Calculated properties

Task: estimate the an independent-particle absorption spectrum (r2SCAN, shifted to G0W0's gap) result for Te2Se (C2, monoclinic).
Answer: absorption coefficient at 1064 nm 3.36 per μm, birefringence at 1064 nm 1.419, refractive index at 1064 nm 5.46 and calculated height of the onset of absorption above the band gap 0.08 eV

Task: estimate the HSE06 result for lithium indium fluoride (LiIn4F5) (I4/m, tetragonal).
Answer: calculated band gap 1.24 eV

Q: What does r²SCAN give for yttrium aluminum silicide (YAlSi) (P-6m2, hexagonal)?
A: The magnetic moment is 0.00 μB per atom.

Task: estimate the r²SCAN result for Tl3BiF6 (P-6).
Answer: volume 19.3 Å³ per atom

Q: What does r2SCAN+rVV10 with independent particles and r2SCAN+rVV10's gap, at 589 nm give for GaTeCl (Pnnm, orthorhombic) (gap: own, wavelength: 589, thickness: 500)?
A: The refractive index at 589 nm, if that lies below the direct gap is 2.76 and the birefringence at 589 nm, if that lies below the direct gap is 0.486.

Task: estimate the rev-vdW-DF2 result for MgSb2Te4 (R-3m, rhombohedral).
Answer: volume 31.2 Å³ per atom

Task: estimate the PBEsol result for AuSb8 (P-3m1) (wavelength: 633, thickness: 10).
Answer: mean absorption of a small sphere in water from 400 to 700 nm 6.5 μm² per μm³, mean absorption of a small sphere in water from 700 to 1350 nm 1.6 μm² per μm³ and mean ε2 of the transitions between bands from 800 to 2500 nm 104.1

Task: estimate the G0W0 with spin-orbit coupling result for KLiCdSe2 (P3m1).
Answer: calculated band gap 2.65 eV